First-principles data

SrCd₅Se₆ in C2/m | PBEsol | bulk modulus B: 61 GPa
LiTi₂As₃ in P4̄m2 | PBEsol | bulk modulus B: 107 GPa